Simulation summary

F3InZn (space group Pm-3m) was studied in r²SCAN, where its heat of formation equals -2.2 eV/atom.
Within r²SCAN, Sr3CuAl5 (space group P-62m) is found to have a magnetic moment of 0.0 μB per atom.
Within PBEsol, Al4AsSb3 on InAs at +0% strain, cation first is found to have an abs(ε_barrier) of 0.824 %.
MoS4Tl2 (space group I-42m) was studied in r2SCAN+rVV10, where its cell volume per atom equals 29 A^3/atom.